Calculated properties

MACE-MPA-0 (machine-learned potential) gives Pd2NiSi4 [C2/m] a bulk modulus of 133 GPa.
GGA-PBEsol gives BaYFe4P4 [P4/mmm] (at 3 GPa) a bulk modulus of 136 GPa.
GGA-PBEsol gives TaV2Cr4Mo [Pmmm] a bulk modulus of 244 GPa.
GGA-PBEsol predicts that BaTa2As2O11 [R-3m] has a bulk modulus of 82 GPa.
r²SCAN gives Sc4PbTe3 [Pm-3m] a bulk modulus of 67 GPa.
MACE-MPA-0 (machine-learned potential) predicts that Pd7Sn [Fm-3m] has a bulk modulus of 144 GPa.
GGA-PBEsol predicts that Al2ZnSnN4 [Pm] has a bulk modulus of 172 GPa.
PET-OMat-S (machine-learned potential) gives Cr2NiSn3 [Cmmm] (remark: doubtful: the cell is unstable against strain in DFT) a bulk modulus of 57 GPa.